Relaxed structures from a DFT study of the aqueous cleavage of the Si-O bond of Si(OSiH3)F2-OSiH3 (a cluster model of SiO2) by OH⁻; 1 further explicit water

They can include metastable forms and fragments. Learned potentials proposed many of the starting structures.

The reactants' complex (2 F, 9 H, 4 O and 3 Si atoms, charge -1, singlet), relaxed in B3LYP-D4 in a continuum of water:
18
pbc="F F F"
F 2.575 -2.457 -0.26
Si 1.597 -1.215 0.043
F 2.532 -0.291 0.956
O 1.305 -0.575 -1.393
Si 0.463 0.611 -2.198
O 0.375 -1.854 0.853
Si -1.063 -1.532 1.622
O -1.974 2.353 0.453
O 0.09 0.978 0.675
H 0.995 1.955 -1.893
H -0.986 0.514 -1.933
H 0.703 0.322 -3.633
H -0.847 -0.744 2.852
H -1.588 -2.867 1.999
H -2.024 -0.884 0.709
H -2.105 2.546 -0.486
H -0.797 1.576 0.563
H 0.749 1.563 1.071

The products' complex (2 F, 9 H, 4 O and 3 Si atoms, charge -1, singlet), relaxed in B3LYP-D4 in a continuum of water:
18
pbc="F F F"
F 0.229 -0.273 -0.866
Si -0.371 1.353 -0.952
F -1.029 2.926 -1.043
O 0.904 1.907 -0.028
Si 2.142 1.163 0.757
O -1.671 -1.462 1.271
Si -0.679 -2.686 0.784
O -0.237 1.336 -2.621
O -1.751 0.792 -0.159
H 1.648 0.216 1.787
H 3.04 0.44 -0.176
H 2.926 2.227 1.432
H -0.857 -3.023 -0.651
H -1.078 -3.863 1.597
H 0.755 -2.41 1.046
H 0.122 0.505 -2.962
H -2.408 1.474 0.043
H -1.685 -0.621 0.739

An intermediate (2 F, 9 H, 4 O and 3 Si atoms, charge -1, singlet), relaxed in B3LYP-D4 in a continuum of water:
18
pbc="F F F"
F -0.048 1.533 -0.744
Si -0.779 -0.059 -0.561
F -1.468 -1.602 -0.421
O -1.572 0.459 0.811
Si -1.56 1.871 1.655
O 0.757 -0.716 -0.374
Si 2.251 -0.01 -0.331
O 0.918 -3.491 -0.059
O -1.471 0.094 -2.076
H -2.078 3.004 0.849
H -2.456 1.678 2.822
H -0.203 2.205 2.153
H 3.216 -1.114 -0.102
H 2.587 0.652 -1.614
H 2.37 0.961 0.782
H 0.031 -3.876 -0.116
H 0.77 -2.526 -0.172
H -1.266 0.938 -2.503
